Computed values

Compound  Case  Functional  Result
SiF3-OSi(OH)3 + H2O (aq), TS3 of Si-O cleavage, SiO2 cluster model  4 further explicit waters, in pure water, associative path; at this point: H transfer  B3LYP-D4/C-PCM  Si(central)–O(leaving) bond length 1.859 Å; unsigned wavenumber of the imaginary mode 530 cm^-1
second intermediate state on the reaction path for Si–O bond rupture by H3PO4 in water-solvated SiF3-OSi(OH)3 (cluster model for SiO2)  2 further explicit waters, etchant at 1 mol/L, associative path; at this point: adduct  B3LYP-D4/C-PCM  Si(central)–O(leaving) bond length 1.702 Å
the intermediate in the aqueous cleavage of the Si-O bond of Si(OH)3-OSi(NH2)3 (a cluster model of silicon oxynitride) by F⁻  3 further explicit waters, etchant at 1 mol/L, associative path; at this point: adduct  B3LYP-D4/C-PCM  Si(central)–O(leaving) bond length 1.712 Å; new-bond length d(Si–F) 1.768 Å; ∠(new ligand–central atom–leaving group) 177 degrees
the first intermediate in the aqueous cleavage of the Si-O bond of Si(OH)2F-OSi(OH)3 (a cluster model of SiO2) by HF  6 further explicit waters, etchant at 1 mol/L, associative path; at this point: adduct  B3LYP-D4/C-PCM  Si(central)–O(leaving) bond length 1.655 Å
intermediate in the aqueous cleavage of the Si-O bond of Si(OH)3-OH by OH⁻  4 further explicit waters, etchant at 1 mol/L, associative path; at this point: adduct  B3LYP-D4/C-PCM  Si(central)–O(leaving) bond length 1.703 Å
second transition state in the aqueous cleavage of the Si-O bond of Si(OSiH3)(OH)F-OSiH3 (a cluster model of SiO2) by HF with HCl  3 further explicit waters, etchant at 1 mol/L, its parts already together, associative path; at this point: H transfer  B3LYP-D4/C-PCM  Si(central)–O(leaving) bond length 1.812 Å; unsigned wavenumber of the imaginary mode 467 cm^-1
the second transition state in the aqueous cleavage of the Si-O bond of Si(OSiH3)3-OH (a cluster model of SiO2) by water (helped by NH3)  3 further explicit waters, etchant at 1 mol/L, associative path; at this point: H transfer  B3LYP-D4/C-PCM  Si(central)–O(leaving) bond length 1.690 Å; unsigned wavenumber of the imaginary mode 564 cm^-1
the first transition state in the aqueous cleavage of the Si-O bond of Si(C6H5)(OH)2-OSiH3 (a cluster model of a low-k film or a silane's monolayer) by F⁻  3 further explicit waters, etchant at 1 mol/L, associative path; at this point: Si-F forms  B3LYP-D4/C-PCM  Si(central)–O(leaving) bond length 1.698 Å; unsigned wavenumber of the imaginary mode 111 cm^-1; bond-forming Si–F distance 2.115 Å; ∠(forming bond, bond to LG) 175 degrees